{"formula": "Na2SeO3", "sg": "P321", "case": "+2.25% biaxial strain in the (0001) plane, other dimensions held", "xc": "DFT-PBEsol", "mean distance to the nearest neighbour [Å]": 1.968, "shortest distance from Na to its first shell of neighbours [Å]": 2.411, "longest distance from Na to its first shell of neighbours [Å]": 2.536}
{"formula": "Ti5Pt3Si8", "sg": "Pm", "xc": "DFT-PBEsol", "volume [Å³ per atom]": 15}